According to DFT (PBEsol), a (10-10)-oriented surface of rhombohedral C2HfZr (space group R-3m, no. 166) (5.7 Å slab) has a DOS near EF (about ±0.2 eV) of 0.640 states/eV per atom.
At the PBE+D3(BJ) level, a (11-20)-oriented surface of trigonal AgAu3In (space group P3m1, no. 156) (9.2 Å slab) (remark: doubtful) shows a DOS near EF (about ±0.2 eV) of 0.367 states/eV per atom.
According to rev-vdW-DF2, a (111) film of ScIr3 (about 9 Å thick) has a DOS near EF (about ±0.2 eV) of 1.026 states/eV per atom.
At the SCC-DFTB (tight binding) level, a (1 1 1)-oriented surface of cubic Ag (space group Fm-3m, no. 225) (7.2 Å slab) shows a DOS near EF (about ±0.2 eV) of 0.373 states/eV per atom.
According to r2SCAN+rVV10, an atomically thin sheet of orthorhombic MoReS3Se (space group Pmn21, no. 31) (2L) has a DOS near EF (about ±0.2 eV) of 0.439 states/eV per atom.
At the DFT (PBE) level, a (1 1 0)-oriented surface of tetragonal Nb3NiZn (space group I4mm, no. 107) (7.0 Å slab) shows a DOS near EF (about ±0.2 eV) of 1.034 states/eV per atom.
At the DFT-LDA level, the (11-20) surface of Hf3ZrN4 (space group R-3m) (4.8 Å film) shows a DOS near EF (about ±0.2 eV) of 0.677 states/eV per atom.
According to r2SCAN+rVV10, the (001) surface of HfTi4N5 (space group Immm) (22.7 Å film) has a DOS near EF (about ±0.2 eV) of 0.413 states/eV per atom.
According to DFT (PBEsol), a (0 0 1)-oriented surface of bcc Fe (space group Im-3m, no. 229) (12.7 Å slab) has a DOS near EF (about ±0.2 eV) of 1.183 states/eV per atom, a spin polarisation in the vicinity of the Fermi level of -6.39 % and a maximum local spin moment of 2.951 Bohr magnetons.
According to DFT (PBE), a film, in (11-20) orientation, of AgAl (~9 Å thick, outermost Al replaced by Ga) (remark: doubtful) has a DOS near EF (about ±0.2 eV) of 0.314 states/eV per atom.
At the r2SCAN meta-GGA level, the (100) surface of Mg2Hg (space group Pnma) (9.2 Å film) shows a DOS near EF (about ±0.2 eV) of 0.332 states/eV per atom.
At the RPBE level, Cu3Au-type TiZn3 shows a DOS near EF (about ±0.2 eV) of 0.762 states/eV per atom and a ⟨vF⟩ of 3.644 10⁵ m/s.